DFT results

Formula	Case	Functional	Remark	Result
reactant complex of the gas-phase reaction Zr(N(CH3)2)4 + cyclo[NHSiH2NHSiH2] → Zr(cyclo[NSiH2NHSiH2])(N(CH3)2)3 + HN(CH3)2	singlet; second reactant: a molecular model of a silazane ring of two Si; surface modeled: silicon nitride	ωB97X-D3(BJ)	a structure keeps a stray imaginary mode	entropy at 298 K and 1 bar relative to the separated reactants -219.3 J/(mol K)
intermediate of the gas-phase ligand exchange TaCl5 + Al(N(CH3)2)3 → Ta(N(CH3)2)Cl4 + Al(N(CH3)2)2Cl	total spin 0, having both the existing and the new bonds	ωB97X-D3(BJ)	-	entropy at 298 K and 1 bar relative to the separated reactants -196.5 J/(mol K); total Hirshfeld charge on the first reactant's atoms 0.04 e
reactant complex of the gas-phase abstraction Ti(N(CH3)2)4 + CH3 → Ti(CH3NCH2)(N(CH3)2)3 + CH4	multiplicity: doublet	ωB97X-D3(BJ)	-	entropy at 298 K and 1 bar relative to the separated reactants -104.1 J/(mol K); total Hirshfeld charge on the first reactant's atoms -0.01 e; net spin population on the first reactant's atoms 0.04
reactant-complex minimum on the gas-phase potential energy surface for the addition MoOCl4 + NH3 → Mo(NH2)(OH)Cl4	multiplicity = 1	ωB97X-D3(BJ)	-	entropy at 298 K and 1 bar relative to the separated reactants -136.6 J/(mol K); total Hirshfeld charge on the first reactant's atoms -0.25 e
product complex of the gas-phase ligand exchange MoO2Cl2 + Al(N(CH3)2)3 → MoO2(N(CH3)2)Cl + Al(N(CH3)2)2Cl	multiplicity = 1	ωB97X-D3(BJ)	-	entropy at 298 K and 1 bar relative to the separated reactants -196.1 J/(mol K); Mo-N distance (additional bond between the two reactants) 2.23 Å; Mo-N Mayer bond order (additional bond between the two reactants) 0.52; O-Al distance (additional bond between the two reactants) 1.80 Å; O-Al Mayer bond order (additional bond between the two reactants) 0.81; total Hirshfeld charge on the first reactant's atoms -0.31 e
reactant complex for gas-phase oxidative addition of Si2H6 to Rh(CH2CHCH2)(CO) to give Rh(CH2CHCH2)(SiH3)2(CO)	multiplicity = 1	ωB97X-D3(BJ)	-	entropy at 298 K and 1 bar relative to the separated reactants -164.8 J/(mol K); Rh-H distance (additional bond between the two reactants) 1.63 Å; Rh-H Mayer bond order (additional bond between the two reactants) 0.51; total Hirshfeld charge on the first reactant's atoms 0.13 e
the product complex of the gas-phase protolysis WH2Cp2 + HI → WH2CpI + CpH	singlet	ωB97X-D3(BJ)	-	entropy at 298 K and 1 bar relative to the separated reactants -145.9 J/(mol K); total Hirshfeld charge on the first reactant's atoms 0.22 e
reactant-complex minimum on the gas-phase potential energy surface for the silylation YCl3 + SiH4 → Y(SiH3)Cl2 + HCl	multiplicity = 1	ωB97X-D3(BJ)	-	entropy at 298 K and 1 bar relative to the separated reactants -119.5 J/(mol K); total Hirshfeld charge on the first reactant's atoms -0.22 e
the reactant complex of the gas-phase abstraction TiCl4 + CH3 → TiCl3 + CH3Cl	doublet	ωB97X-D3(BJ)	-	entropy at 298 K and 1 bar relative to the separated reactants -118.9 J/(mol K); Ti-C distance (additional bond between the two reactants) 2.90 Å; Ti-C Mayer bond order (additional bond between the two reactants) 0.22; total Hirshfeld charge on the first reactant's atoms -0.09 e; net spin population on the first reactant's atoms 0.17
the product complex of the gas-phase ligand exchange WCl6 + Al(C2H5)3 → W(C2H5)Cl5 + Al(C2H5)2Cl	singlet	ωB97X-D3(BJ)	-	entropy at 298 K and 1 bar relative to the separated reactants -174.0 J/(mol K); W-C distance (additional bond between the two reactants) 2.81 Å; W-C Mayer bond order (additional bond between the two reactants) 0.13; Cl-Al distance (additional bond between the two reactants) 2.44 Å; Cl-Al Mayer bond order (additional bond between the two reactants) 0.43; total Hirshfeld charge on the first reactant's atoms -0.01 e
prereaction complex for gas-phase formation of Al(NH2NH)Cl2 and HCl from AlCl3 and N2H4 by protonolysis	multiplicity = 1	ωB97X-D3(BJ)	-	entropy at 298 K and 1 bar relative to the separated reactants -154.0 J/(mol K); total Hirshfeld charge on the first reactant's atoms -0.33 e
initial complex formed between ScCl3 and SiCl2 in the gas phase en route to the insertion product Sc(SiCl3)Cl2	multiplicity = 1	ωB97X-D3(BJ)	-	entropy at 298 K and 1 bar relative to the separated reactants -162.0 J/(mol K); Sc-Cl distance (additional bond between the two reactants) 2.44 Å; Sc-Cl Mayer bond order (additional bond between the two reactants) 0.59; total Hirshfeld charge on the first reactant's atoms -0.07 e